formula, system, method, length of the new Cl-Zn bond in the product [Å], length of the new S-O bond in the product [Å]
clean wurtzite ZnO(10-10) surface, "ligand transfer O* + SO2Cl2 → O-SO2Cl* + Cl*, which hands Cl to a top Zn atom (originally bonded to 3 O), 1.34 nm² cell", r²SCAN+rVV10, 2.25, 1.52